Simulation summary

At the GGA-PBEsol level, TiSi2 (space group I4/mmm) shows a density of 4.136 g/cm^3, an average nearest-neighbour interatomic distance of 2.612 Å, a unit cell dimension a of 3.168 Å, a c-axis lattice parameter of 8.327 Å and a minimum nearest-neighbour distance for Ti of 2.659 Å. Experimentally, TiSi2 (orthorhombic, Fddd) has a density of 3.9 g/cm³.

At the DFT-LDA level, ordered Sn₀.₅Ge₀.₅Se (space group No. 123) shows an atomic volume of 23.3 Å^3/atom.

According to r²SCAN, MgZnSn₄O₁₀ (space group No. 38) has an elastic Debye temperature θD of 464.6 K.

At the GGA-PBE level, BaPbF₄ (space group No. 166) shows a Hill-averaged shear modulus GH of 22.45 GPa, a VRH Young's modulus of 59.91 GPa, an elastic stiffness coefficient c11 of 89.01 GPa, an elastic stiffness coefficient c12 of 45.37 GPa and an elastic stiffness coefficient c13 of 45.71 GPa.

According to DFT-LDA, Nb₂WMoS₈ (space group No. 25) (under biaxial strain of +3% in the (010) plane) has a DOS near EF (about ±0.4 eV) of 0.399 states/eV per atom.

According to GGA-PBEsol, vesignieite BaH₂Cu₃V₂O₁₀ (space group No. 12) (under biaxial strain of -1% in the (010) plane) has a DOS near EF (about ±0.4 eV) of 0.371 states/eV per atom, an E_strained − E_unstrained of 1.168 meV/atom and a mean in-plane stress (negative in compression) of -1.530 GPa.

At the GGA-PBEsol level, Li4In2GaAs (space group R-3m) shows a unit cell dimension a of 4.591 Å, a c-axis lattice parameter of 22.66 Å, a density of 4.842 g/cm^3, an average nearest-neighbour interatomic distance of 2.732 Å, a minimum first-shell coordination distance d_min of As of 2.670 Å and a longest As bond length in the first coordination shell of 2.780 Å.

According to SevenNet-0 (machine-learned potential), Al₆P₃AsSb₂ (space group No. 6) has an atomic volume of 23.8 Å^3/atom.

According to SevenNet-l3i5 (machine-learned potential), Hf4Sn2SiGeO16 (space group P-4m2) (+0.8% uniaxial strain along [110]) has an atomic volume of 12.4 Å^3/atom.

According to r²SCAN, Mg2SSe (space group R3m) has a density of 2.712 g/cm^3, an average nearest-neighbour interatomic distance of 2.483 Å, a unit cell dimension a of 4.111 Å, a c-axis lattice parameter of 40.07 Å and an average distance from the Mg site to its 4 nearest neighbors of 2.514 Å.

At the DFT-LDA level, Mg₂HfGeO₆ (space group No. 146) shows an electron effective mass m* of 0.49 m₀.

According to GGA-PBE, WMo2VTe8 (space group Pm) (remark: doubtful: it includes the strain energy of another functional's geometry) has a heat of formation of -0.16 eV atom⁻¹.